DFT results

DFT (PBEsol) predicts that ordered WSi0.5Ge0.5 [#10] has a DOS near E_F (about ±0.2 eV) of 0.652 states/eV per atom, an average band velocity magnitude at E_F of 6.692 10⁵ m/s, a Voigt–Reuss–Hill shear modulus of 69.03 GPa, a Hill-averaged Young's modulus of 187.2 GPa, a direction-averaged Drude plasma frequency of 7.927 eV and a direction-averaged ρλ of 6.060 10⁻¹⁶ Ω m².
r²SCAN+rVV10 predicts that Br1 Ge1 I1 [#12] has a ⟨d_NN⟩ (I site, 3-fold coordination) of 3.005 Å.
r²SCAN-L gives Hf2 Nb3 S12 V3 [#1] (remark: doubtful: it includes the strain energy of another functional's geometry) a ΔH_f of -1.19 eV atom⁻¹.
DFT (PBEsol) gives Ga4B3Sb7 [R3m] (remark: doubtful; metallic, and in good metals electrons carry most of the heat; the lattice part leaves out scattering by electrons, so may be too high) an orientation-averaged phonon thermal conductivity at 300 K of 20.67 W/(m K), a lattice thermal conductivity κ_⊥ (normal to c) at 300 K of 23.52 W/(m K) and a mean phonon thermal conductivity κ_ph at 300 K, excluding phonon-isotope scattering of 21.37 W/(m K).
DFT (PBEsol) gives Au2 B1 In1 S4 [#82] a V/N of 19.3 Å^3/atom.
HISS gives Tb2O2S [P-3m1] a calculated E_gap of 0.00 eV.
r2SCAN meta-GGA predicts that As6 Ba2 Ca3 Sr1 [#155] has a calculated E_gap of 0.19 eV.
DFT-LDA predicts that V3Re [Fm-3m] has a V/N of 12.9 Å^3/atom.
Stillinger-Weber (force field) gives CdSe [R3m] (-2% uniaxial strain along [1-100]) (remark: without LO-TO splitting) an ω_max(Γ) of 262 cm⁻¹.
HSE06 hybrid DFT predicts that barium trisulfide [#113] (under biaxial strain of +1.5% in the (001) plane) has a lattice parameter a of 7.003 Å, a lattice constant c of 4.170 Å, a theoretical density of 3.792 g/cm³, an average nearest-neighbor distance of 2.358 Å, a shortest S nearest-neighbour distance of 2.061 Å and a longest S–neighbour distance in the first coordination sphere of 2.061 Å. In experiments on unstrained BaS3 (P-421m), a = 6.871, c = 4.168 Å (single crystal, X-ray diffraction) and the density is 3.94 g/cm³.
optB88-vdW predicts that tetragonal SrHfO3 [I4/mcm] (+1.5% biaxial strain in the (110) plane, other dimensions held) has a strain energy of 7.792 meV/atom and a direction-averaged in-plane stress σ_ip (positive for tension) of 5.848 GPa.
HSE06 hybrid DFT predicts that HfZr2Ru3Fe3Si3 [Imm2] has a V/N of 13.7 Å^3/atom.